Computed values

According to r2SCAN meta-GGA, GaCo<sub>2</sub>B (Cmcm) has a density of 8.13 g/cm³, an energy above competing phases of 155 meV/atom, a cohesive energy of 4.70 eV/atom and a states at Fermi level of 0.52 per eV per atom.
According to r2SCAN meta-GGA, Ir<sub>2</sub>Ru<sub>3</sub>Ca<sub>2</sub>B<sub>4</sub> (Fmmm) has a density of 8.87 g/cm³, an energy above competing phases of 66 meV/atom, a cohesive energy of 6.12 eV/atom and a states at Fermi level of 0.55 per eV per atom.
When TaC (Fm-3m) is measured, the density is 14.53 g/cm³ (NaCl type, theoretical (from lattice)) and the cohesive energy is 1635 kJ/mol (B1). At the r2SCAN meta-GGA level, rock salt TaC (Fm-3m) shows a density of 14.43 g/cm³, a cohesive energy of 8.47 eV/atom and a states at Fermi level of 0.299 per eV per atom.
At the r2SCAN meta-GGA level, Fe3Ru3Ag (Cm) shows a density of 10.17 g/cm³, an energy above competing phases of 92 meV/atom, a cohesive energy of 5.02 eV/atom and a states at Fermi level of 0.69 per eV per atom.
At the r2SCAN meta-GGA level, Li<sub>5</sub>N (C2/c) shows a density of 0.99 g/cm³, an energy above competing phases of 14 meV/atom, a cohesive energy of 2.40 eV/atom and a states at Fermi level of 0.21 per eV per atom.
According to r2SCAN meta-GGA, Ru<sub>2</sub>CaO<sub>5</sub> (Pbam) has a density of 5.81 g/cm³, an energy above competing phases of 81 meV/atom and a cohesive energy of 5.27 eV/atom.
According to r2SCAN meta-GGA, C16 FeZr<sub>2</sub> has a density of 6.94 g/cm³, a cohesive energy of 5.34 eV/atom and a states at Fermi level of 1.248 per eV per atom.
According to r2SCAN+rVV10, In4BiSb3 (P2/m) has a density of 6.11 g/cm³, an energy above competing phases of 44 meV/atom and a cohesive energy of 2.81 eV/atom.
At the r2SCAN meta-GGA level, Ga<sub>2</sub>CoMn (P4/mmm) shows a density of 8.05 g/cm³, an energy above competing phases of 41 meV/atom, a cohesive energy of 3.60 eV/atom and a states at Fermi level of 0.29 per eV per atom.
According to r2SCAN meta-GGA, Rh<sub>2</sub>BiO<sub>6</sub> (Pnnm) has a density of 8.16 g/cm³, an energy above competing phases of 86 meV/atom, a cohesive energy of 4.29 eV/atom and a states at Fermi level of 0.38 per eV per atom.
According to r2SCAN+U, Sc<sub>4</sub>FeMn<sub>3</sub>Cu<sub>4</sub>Lu<sub>4</sub>O<sub>20</sub> (Cm) has a density of 6.17 g/cm³ and an energy above competing phases of 26 meV/atom.
According to r2SCAN meta-GGA, CoFeMn<sub>2</sub> (P4mm) has a density of 7.50 g/cm³, an energy above competing phases of 55 meV/atom, a cohesive energy of 4.08 eV/atom and a states at Fermi level of 0.39 per eV per atom.
At the r2SCAN meta-GGA level, Sn<sub>6</sub>IrRu (P6<sub>3</sub>/mmc) shows a density of 7.97 g/cm³, an energy above competing phases of 212 meV/atom, a cohesive energy of 4.10 eV/atom and a states at Fermi level of 0.55 per eV per atom.
According to r2SCAN meta-GGA, Nb<sub>2</sub>RuO<sub>6</sub> (P2<sub>1</sub>2<sub>1</sub>2<sub>1</sub>) has a density of 6.38 g/cm³, an energy above competing phases of 21 meV/atom and a cohesive energy of 6.45 eV/atom.
According to r2SCAN+U, CoAuO3 (P-1) (no spin) has a density of 8.93 g/cm³ and a states at Fermi level of 0.348 per eV per atom.
According to r2SCAN+U, Mn<sub>3</sub>Li<sub>8</sub>Si<sub>4</sub>O<sub>15</sub> (Cmc2<sub>1</sub>) has a density of 2.99 g/cm³.
According to r2SCAN meta-GGA, SnZn<sub>3</sub>Ti<sub>2</sub> (Cmmm) has a density of 6.98 g/cm³, an energy above competing phases of 65 meV/atom, a cohesive energy of 3.07 eV/atom and a states at Fermi level of 0.50 per eV per atom.
At the r2SCAN meta-GGA level, ZnSrTe<sub>2</sub> (P2<sub>1</sub>/c) shows a density of 4.94 g/cm³, an energy above competing phases of 119 meV/atom and a cohesive energy of 3.14 eV/atom.
At the r2SCAN+U level, TiInO<sub>3</sub> (P2<sub>1</sub>/c) shows a density of 4.99 g/cm³ and an energy above competing phases of 49 meV/atom.
According to r2SCAN meta-GGA, Ba<sub>2</sub>O<sub>3</sub> (I4<sub>1</sub>/amd) has a density of 5.77 g/cm³, an energy above competing phases of 11 meV/atom and a cohesive energy of 4.86 eV/atom.
When NiTi (phase not stated) is measured, the density is 6.45 g/cm³ (55-Nitinol, near-equiatomic). At the r2SCAN meta-GGA level, B33 NiTi shows a density of 6.54 g/cm³, an energy above competing phases of -32 meV/atom, a cohesive energy of 5.07 eV/atom and a states at Fermi level of 0.38 per eV per atom.
According to r2SCAN+U+rVV10, AgFeO<sub>4</sub>Se (P1) has a density of 5.66 g/cm³ and an energy above competing phases of 84 meV/atom.
At the r2SCAN meta-GGA level, GaVPt<sub>2</sub> (I4/mmm) shows a density of 14.50 g/cm³, an energy above competing phases of 30 meV/atom, a cohesive energy of 5.38 eV/atom and a states at Fermi level of 0.13 per eV per atom.
At the r2SCAN+rVV10 level, MnCoAsF (P4/nmm) shows a density of 6.58 g/cm³, an energy above competing phases of 188 meV/atom, a cohesive energy of 4.19 eV/atom and a states at Fermi level of 0.33 per eV per atom.
According to r2SCAN+rVV10, NaSrSb (Pnma) has a density of 4.08 g/cm³, an energy above competing phases of 7 meV/atom and a cohesive energy of 2.98 eV/atom.
At the r2SCAN meta-GGA level, Zr<sub>2</sub>Hf<sub>2</sub>CN<sub>3</sub> (R-3m) shows a density of 10.21 g/cm³, an energy above competing phases of 16 meV/atom, a cohesive energy of 7.51 eV/atom and a states at Fermi level of 0.27 per eV per atom.
At the r2SCAN meta-GGA level, Ag<sub>4</sub>CaO<sub>3</sub> (P6<sub>3</sub>/mmc) shows a density of 7.55 g/cm³, an energy above competing phases of 108 meV/atom, a cohesive energy of 3.59 eV/atom and a states at Fermi level of 0.27 per eV per atom.
At the r2SCAN+rVV10 level, RhAg<sub>2</sub>SiSe<sub>5</sub> (Pnma) shows a density of 5.99 g/cm³, an energy above competing phases of 49 meV/atom and a cohesive energy of 3.74 eV/atom.
At the r2SCAN meta-GGA level, Gd<sub>4</sub>O<sub>5</sub> (P-3m1) shows a density of 8.34 g/cm³, an energy above competing phases of 38 meV/atom, a cohesive energy of 6.77 eV/atom and a states at Fermi level of 0.05 per eV per atom.
According to r2SCAN+rVV10, ZnGa2HfS6 (C2) has a density of 4.43 g/cm³, an energy above competing phases of 28 meV/atom and a cohesive energy of 4.43 eV/atom.
According to r2SCAN+rVV10, ScLaC<sub>2</sub> (Pm) has a density of 4.92 g/cm³, an energy above competing phases of 164 meV/atom, a cohesive energy of 6.27 eV/atom and a states at Fermi level of 0.38 per eV per atom.
According to r2SCAN+U, Cr<sub>2</sub>Ho<sub>5</sub>O<sub>12</sub> (C2) has a density of 7.90 g/cm³.